CaScAlSi2 (Pnma) was studied in r2SCAN, where its lowest principal value of ρe-ph at 300 K from the r2SCAN functional equals 26.33 μΩ·cm, its ratio of the largest to the smallest principal resistivity calculated with r2SCAN equals 1.41, its r2SCAN electron-phonon resistivity at 77 K in the Ziman approximation equals 2.82 μΩ·cm, its temperature coefficient of the phonon-limited resistivity at 300 K in r2SCAN equals 0.398 % per K, its Drude momentum relaxation time at T = 300 K calculated with r²SCAN equals 20.3 fs and its r2SCAN plasma frequency equals 2.86 eV.
orthorhombic Hf₂Si₃ (Pmmn) was studied in r2SCAN, where its lowest principal value of ρe-ph at 300 K from the r2SCAN functional equals 15.69 μΩ·cm, its ratio of the largest to the smallest principal resistivity calculated with r2SCAN equals 2.64, its r2SCAN electron-phonon resistivity at 77 K in the Ziman approximation equals 2.40 μΩ·cm, its temperature coefficient of the phonon-limited resistivity at 300 K in r2SCAN equals 0.395 % per K, its Drude momentum relaxation time at T = 300 K calculated with r²SCAN equals 14.8 fs and its r2SCAN plasma frequency equals 3.99 eV.
trigonal Ti₅B₄C₃ (P3̄m1) was studied in r2SCAN, where its lowest principal value of ρe-ph at 300 K from the r2SCAN functional equals 7.73 μΩ·cm, its ratio of the largest to the smallest principal resistivity calculated with r2SCAN equals 1.08, its r2SCAN electron-phonon resistivity at 77 K in the Ziman approximation equals 0.22 μΩ·cm, its temperature coefficient of the phonon-limited resistivity at 300 K in r2SCAN equals 0.560 % per K, its Drude momentum relaxation time at T = 300 K calculated with r²SCAN equals 44.0 fs and its r2SCAN plasma frequency equals 3.70 eV.
Within r2SCAN, rhombohedral Mg₃Zr₄N₇ (R3) is found to have a lowest principal value of ρe-ph at 300 K from the r2SCAN functional of 37.83 μΩ·cm, a ratio of the largest to the smallest principal resistivity calculated with r2SCAN of 1.37, a r2SCAN electron-phonon resistivity at 77 K in the Ziman approximation of 2.49 μΩ·cm, a temperature coefficient of the phonon-limited resistivity at 300 K of 0.480 % per K, a Drude momentum relaxation time at T = 300 K calculated with r²SCAN of 12.9 fs and a r2SCAN plasma frequency of 3.02 eV.
tetragonal HfGeAs (P4/nmm) was studied in r2SCAN, where its lowest principal value of ρe-ph at 300 K from the r2SCAN functional equals 14.57 μΩ·cm, its ratio of the largest to the smallest principal resistivity calculated with r2SCAN equals 5.66, its r2SCAN electron-phonon resistivity at 77 K in the Ziman approximation equals 3.08 μΩ·cm, its temperature coefficient of the phonon-limited resistivity at 300 K in r2SCAN equals 0.362 % per K, its Drude relaxation time at 300 K equals 8.7 fs and its r2SCAN plasma frequency equals 5.29 eV.
Within r2SCAN, tetragonal Mg₆Pd₃Sn (P4/mmm) is found to have a lowest principal value of ρe-ph at 300 K from the r2SCAN functional of 8.42 μΩ·cm, a ratio of the largest to the smallest principal resistivity calculated with r2SCAN of 1.13, a r2SCAN electron-phonon resistivity at 77 K in the Ziman approximation of 1.68 μΩ·cm, a temperature coefficient of the phonon-limited resistivity at 300 K in r2SCAN of 0.352 % per K, a Drude momentum relaxation time at T = 300 K calculated with r²SCAN of 12.8 fs and a r2SCAN plasma frequency of 6.62 eV.
V2Mo3H (I-4m2) was studied in r2SCAN, where its lowest principal value of ρe-ph at 300 K from the r2SCAN functional equals 8.87 μΩ·cm, its ratio of the largest to the smallest principal resistivity calculated with r2SCAN equals 2.15, its r2SCAN electron-phonon resistivity at 77 K in the Ziman approximation equals 1.01 μΩ·cm, its temperature coefficient of the phonon-limited resistivity at 300 K in r2SCAN equals 0.394 % per K, its Drude momentum relaxation time at T = 300 K calculated with r²SCAN equals 18.6 fs and its r2SCAN plasma frequency equals 4.94 eV.
tetragonal NbBi (P4/nmm) was studied in r2SCAN, where its lowest principal value of ρe-ph at 300 K from the r2SCAN functional equals 36.91 μΩ·cm, its ratio of the largest to the smallest principal resistivity calculated with r2SCAN equals 2.95, its r2SCAN electron-phonon resistivity at 77 K in the Ziman approximation equals 8.89 μΩ·cm, its temperature coefficient of the phonon-limited resistivity at 300 K in r2SCAN equals 0.351 % per K, its Drude momentum relaxation time at T = 300 K calculated with r²SCAN equals 8.0 fs and its r2SCAN plasma frequency equals 3.58 eV.
Within r2SCAN, orthorhombic W₇N (Amm2) is found to have a lowest principal value of ρe-ph at 300 K from the r2SCAN functional of 13.89 μΩ·cm, a ratio of the largest to the smallest principal resistivity calculated with r2SCAN of 2.21, a r2SCAN electron-phonon resistivity at 77 K in the Ziman approximation of 2.51 μΩ·cm, a temperature coefficient of the phonon-limited resistivity at 300 K in r2SCAN of 0.380 % per K, a Drude momentum relaxation time at T = 300 K calculated with r²SCAN of 8.3 fs and a r2SCAN plasma frequency of 5.65 eV.
Within r2SCAN, half-Heusler MgCuSb (F4̄3m) is found to have a lowest principal value of ρe-ph at 300 K from the r2SCAN functional of 25.88 μΩ·cm, a ratio of the largest to the smallest principal resistivity calculated with r2SCAN of 1.00, a r2SCAN electron-phonon resistivity at 77 K in the Ziman approximation of 4.33 μΩ·cm, a temperature coefficient of the phonon-limited resistivity at 300 K in r2SCAN of 0.358 % per K, a Drude momentum relaxation time at T = 300 K calculated with r²SCAN of 39.6 fs and a r2SCAN plasma frequency of 2.18 eV.
hexagonal ScMgB₄ (P6/mmm) was studied in r2SCAN, where its lowest principal value of ρe-ph at 300 K from the r2SCAN functional equals 9.44 μΩ·cm, its ratio of the largest to the smallest principal resistivity calculated with r2SCAN equals 1.71, its r2SCAN electron-phonon resistivity at 77 K in the Ziman approximation equals 0.36 μΩ·cm, its temperature coefficient of the phonon-limited resistivity at 300 K equals 0.552 % per K, its Drude momentum relaxation time at T = 300 K calculated with r²SCAN equals 20.2 fs and its r2SCAN plasma frequency equals 4.71 eV.
Within r2SCAN, tetragonal KIr₂As₂ (I4/mmm) is found to have a lowest principal value of ρe-ph at 300 K from the r2SCAN functional of 21.83 μΩ·cm, a ratio of the largest to the smallest principal resistivity calculated with r2SCAN of 5.82, a r2SCAN electron-phonon resistivity at 77 K in the Ziman approximation of 5.45 μΩ·cm, a temperature coefficient of the phonon-limited resistivity at 300 K in r2SCAN of 0.354 % per K, a Drude relaxation time at 300 K of 13.8 fs and a r2SCAN plasma frequency of 3.43 eV.